First-principles data

Formula, Symmetry, System, Theory, Remark, Result
aqueous cleavage of the Si-O bond of Si(OH)2-O in the ring Si(OH)2O(SiH2O)2 (a cluster model of strained SiO2) by water (helped by H3PO4), -, "3 extra explicit H2O, [etchant] = 1 M, associative pathway", LC-ωPBE-D3(BJ)/SMD//B3LYP-D4, this method missed its lab check, Δ‡G at 25 °C (greatest increase from the reactants or any preceding local minimum) 77.9 kJ/mol; log10 of the per-bond transition state theory rate in s⁻¹ at 25 °C in 1 M etchant -0.9
Ta(NMe2)5 adsorbed on α-cristobalite SiO2(101) with 4.9 single silanols per nm², -, "coverage 0.61 per nm², intact", HSE06-D3//r2SCAN+rVV10, "the same calculation in r2SCAN+rVV10 missed its lab check; at best metastable, as a reacted form is lower in r2SCAN+rVV10", "adsorption energy, negative when adsorption is favourable -0.96 eV"
Pbcn ZrO2 (100) slab in vacuum (6 cation layers), -, "-1.5% biaxially strained bare slab, indexed to a 5.0 × 5.6 × 5.2 Å cell", one-shot HSE06 on r2SCAN+rVV10 orbitals and geometries, "not checked against measurements; the Pbcn crystal isn't quite a minimum; the film left that phase as it relaxed, and what it became depends on the search", "surface excess energy per unit area, averaged over both sides and referenced to the equally strained crystal 1.278 J m-2; E_rel (ref. bulk m-phase, P21/c, at zero strain) 507.5 meV per cation"
electron-impact fragmentation of MoO(OH)2 gas into the positive ion MoO(OH)⁺ and the negative ion OH⁻, -, -, B2GP-PLYP-D3(BJ)//ωB97X-D3(BJ), not checked against measurements; a ground state's spin is unsure, thermochemical onset at 0 K 10.52 eV
the stacking fault on (1 1 0) with displacement vector 1/4[1 -1 1] in C11b MoSi2, -, -, DFT (PBEsol), not checked against measurements, stacking fault energy 0.293 J/m²
"Si(100)-(2×1), with one H on each dimer atom, carrying the product of MoO2Br2 → MoOBr2(H)* + O* (with what it took from the surface in brackets)", -, "H2 adsorbed, in-plane cell area 1.18 nm², pressure of the gas 10 Pa", transition-state theory on r2SCAN+rVV10, not checked against measurements, "log10 of the equilibrium fractional coverage of the molecular (non-dissociated) precursor state at 250 °C, ignoring its reactions -7.3"
Si-terminated PtSi(011) with one Si atom in the surface plane replaced by Hf, -, axes chosen so that b < a < c, r2SCAN+rVV10 on rescaled rev-vdW-DF2 geometries, the same calculation in rev-vdW-DF2 missed its lab check on pure metals, "reaction energy ΔE for host + Hf(s) → Hf-substituted host + Si(s) 0.25 eV; impurity segregation energy, E(this site) − E(same site type 5.1 Å deep) 0.12 eV"
the reaction 3 MoH2Cp2(g) + 2 Si2Cl6(g) → Mo3Si(s) + 3 SiCl4(g) + 6 CpH(g), -, -, optB88-vdW//rev-vdW-DF2, "this method missed its lab check, putting depositions too far uphill", "reaction energy without zero-point or thermal corrections -0.64 eV; thermodynamic driving force as ΔG of reaction at 200 °C, each gas at 1 bar -3.55 eV; thermodynamic driving force as ΔG of reaction at 300 °C, each gas at 1 bar -4.18 eV; thermodynamic driving force as ΔG of reaction at 400 °C, each gas at 1 bar -4.79 eV"
monoclinic HfO2, P21/c, "Y on Hf's site, in the growth that favours it most, with chemical potentials relative to the elements of -8.29 eV for Y and -9.21 eV for Hf", r2SCAN with HSE06 band edges, not checked against measurements, formation energy at the VBM for charge state +1 1.53 eV; formation energy at the VBM for charge state -1 2.77 eV; formation energy for E_F in the middle of the band gap -0.08 eV
β-Ga2O3, C2/m, "defect pair of a substitutional nitrogen impurity at the oxygen site and a gallium vacancy, charge -1, spin 1/2, on the Ga site with 4 O at a mean 1.84 Å and the O site with 3 Ga at a mean 1.87 Å, about C1 symmetry, nucleus: O with 3 Ga at 1.89 to 1.94 Å, 2.62 Å from the atom with the most spin", r2SCAN on HSE06 geometries, this charge is never the stable one; in a test radical the isotropic part was over 25% off the all-electron value, "¹⁷O Fermi contact term -13.4 MHz; axial component of the ¹⁷O hyperfine tensor, (A∥ − A_iso)/2 -4.90 MHz"
a bilayer of α-In2Se3 (fourfold side up) on α-In2Se3 (fourfold side down) in AbBcA BaCcB stacking, -, "sites lettered from the bottom, anions in capitals, doped by two symmetric gates, carriers at 300 K, atoms held fixed", rev-vdW-DF2 with spin-orbit coupling, not checked against measurements; rough if the carriers fill a light pocket, Fermi level relative to the valence band maximum at a hole density of 3×10¹³ cm⁻² 34 meV; Fermi level relative to the valence band maximum at a hole density of 1×10¹³ cm⁻² 61 meV; Fermi level relative to the valence band maximum at a hole density of 0.3×10¹³ cm⁻² 90 meV; electron chemical potential referenced to the conduction band minimum (CBM) at n_2D = 0.3×10¹³ cm⁻² 70 meV; electron chemical potential referenced to the conduction band minimum (CBM) at n_2D = 1×10¹³ cm⁻² 149 meV; electron chemical potential referenced to the conduction band minimum (CBM) at n_2D = 3×10¹³ cm⁻² 377 meV
Ru(cyclo[CCHCHCHCH])Cp adsorbed on Al-terminated RuAl(100), -, -, optB88-vdW//rev-vdW-DF2, the same calculation in rev-vdW-DF2 missed its lab check, "ΔE_f (vs. Ru(s), CH4(g), H2(g)) 9.97 eV"
reaction Rh(cod)(Cp)* → Rh(Cp)* + cod* on Rh(111) precovered with 5.1 O per nm², -, "1.57 nm² cell, cod: 1,5-cyclooctadiene", r2SCAN+rVV10//rev-vdW-DF2, the same calculation in rev-vdW-DF2 missed its lab check on clean surfaces' barriers; DFT didn't follow the whole path; the slab's lower magnetic state isn't used; the clean surface's value is doubtful, "transition-state destabilisation relative to the clean surface, both energies referenced to the gas (positive = less stable) -0.02 eV"
I-atom loss on electron ionization of gaseous GeClI (products: GeCl⁺ + I + 2 e⁻), -, -, r2SCAN-D4//ωB97X-D3(BJ), not checked against measurements, thermochemical onset at 0 K 10.31 eV
amorphous In-Ga-Zn oxide (In:Ga:Zn = 5:1:6), -, "O atom (bonded to 1 In and 3 Zn at 1.94 to 2.10 Å), defect-free, quenched sample 1", HSE06 on r2SCAN geometries, such values missed their lab check; a learned potential made the glass, C_Q (e²qQ/h) of ¹⁷O 1.54 MHz
gas-phase reaction Ti(vinyl)Cl3 → TiCl3 + vinyl, -, -, a collision-limit estimate on CCSD(T)//PBE0-D3(BJ), not checked against measurements, "log10(k∞,max/s⁻¹) at 200 °C -9.8; log10(k∞,max/s⁻¹) at 300 °C -4.9; log10(k∞,max/s⁻¹) at 400 °C -1.4"